When the (110) surface of Ce3InN [Pm-3m] is calculated with GGA-PBE, the specific surface energy is 1.21 J/m².
When an Ac2RuPtGe2(101) slab [Imm2] is calculated with r2SCAN meta-GGA, the specific surface energy is 1.10 J/m².